Simulation summary

Calculations on Na2LiRhCl6 in R3 (+0.8% uniaxial strain along [0001]) with DFT (r2SCAN) yield a volume of 23.8 Å³/atom.